Within r2SCAN+U, UKCsCl$_{6}$ [P$\bar{3}$1c] is found to have a mean Bader charge on cesium atoms of 0.91 e, a mean Bader charge on potassium atoms of 0.88 e, a mean Bader charge on uranium atoms of 2.45 e and a mean Bader charge on chlorine atoms of -0.71 e.
Within r2SCAN meta-GGA, Gd16Ir4In4O [F-43m] (remark: metallic, and in good metals electrons carry most of the heat) is found to have a K/G of 2.24, a longitudinal sound velocity of 3.37 km s⁻¹, a speed of sound (transverse waves) of 1.78 km s⁻¹, a Debye velocity of 2.00 km s⁻¹, a θ$_{Debye}$ of 201 K and a κ$_{L}$,min of 0.44 W/(m K).
Cu$_{2}$CeBa$_{2}$S$_{5}$ [C2/m] was studied in r2SCAN meta-GGA, where its E$_{f}$ equals -1.77 eV per atom.
Within r2SCAN+U, Ba2VO3F [Pmmn] is found to have a ΔE$_{hull}$ of 5 meV atom⁻¹ and a calculated density of 5.86 g/cm³.
In experiments on Cu[B(OH)4]Cl (P4/n), the refractive index is 1.692 (bandylite, at 589 nm, single listed value). Within r2SCAN shifted to the HSE06 gap, CuBO$_{4}$H$_{4}$Cl [P4/n] is found to have a refractive index in the long-wavelength limit of 1.64, a high-frequency dielectric constant of 2.69, an optical constant n at 589 nm of 1.66, a birefringence Δn at long wavelengths of 0.080, a birefringence at 589 nm of 0.094 and an Abbe number of 42.
Zn$_{2}$Cu$_{2}$Ni [Cmmm] was studied in r2SCAN meta-GGA, where its orbital-resolved DOS at E$_{F}$ for Ni 3d (eV⁻¹ per Ni atom) equals 0.33, its orbital-resolved DOS at E$_{F}$ for Cu 3d (eV⁻¹ per Cu atom) equals 0.063 and its orbital-resolved DOS at E$_{F}$ for Zn 3d (eV⁻¹ per Zn atom) equals 0.008.
Within r2SCAN+U, lithium nickel silicate (Li$_{2}$NiSiO$_{4}$) [Pc] is found to have a net magnetization of 0.00 Bohr magnetons per atom.
Within r2SCAN meta-GGA, RuTcZr$_{2}$ [Fm$\bar{3}$m] is found to have a density of states at the Fermi level of 0.41 per eV per atom.